Computed values

RbCuMoBr$_6$ (No. 5) | r2SCAN+U+rVV10 | electron effective mass along [010] 4.4 m₀
BiCd$_2$O$_2$(PO$_4$) (No. 36) | DFT-r2SCAN | electron effective mass along [001] 0.47 m₀ | effective mass of electrons along the crystallographic a axis 1.2 m₀ | electron effective mass along [010] 16 m₀
Rb2La2TiS6 (C2/m) | r2SCAN+rVV10 | electron effective mass along [010] 2.7 m₀ | effective mass of electrons at an angle of 11° to the normal of the (100) plane 3.2 m₀ | m$_e$* (11° from [001]) 6.2 m₀
Yb5O4(SeO3)2Cl3 (C2/m) | DFT-r2SCAN | electron effective mass along [010] 19 m₀